Calculated properties

compound, symmetry, system, method, remark, result, observed
WP, P-6m2, "(11-20) surface, 11.2 Å film", DFT-PBEsol, -, surface energy 2.64 J/m2, -
HfO2 (100) surface, "Pca2_1, orthorhombic", film thickness 7.8 Å, HSE06@PBE, -, electron affinity 2.53 eV, HfO2 (phase not stated): electron affinity 2.5 eV
Ta5As4, "I4/m, tetragonal", "neutral Ta-site vacancy (V_Ta) (13-fold site), 27 atoms per supercell", DFT-PBEsol, -, mean outward shift of the defect site's first shell of neighbours -0.024 Å; largest shift of a host atom 0.135 Å, -
Ti4AlN3, P63/mmc, "O substituting for N (site 2 of 2), 16.7% O", DFT-PBEsol, -, lattice constant a 2.967 Å; lattice constant c 23.36 Å; mean distance from the doped site to its 6 nearest neighbours 2.184 Å; change in volume per atom 0.573 %, -
δ-WN, -, -, DFT-PBE, -, density of states within about 0.4 eV of the Fermi level 0.520 states/eV per atom, -
MoN (101) surface, "I4/mmm, tetragonal", film thickness 11.0 Å, DFT-PBE, -, surface energy 1.93 J/m2, -
NaN3, C2/m, "(100) surface, 17.7 Å film", HSE06@PBE, -, electron affinity 0.91 eV, -
BaCr2As2, "I4/mmm, tetragonal", -, DFT-PBEsol, not the ground state, net moment 0.82 μB/atom, -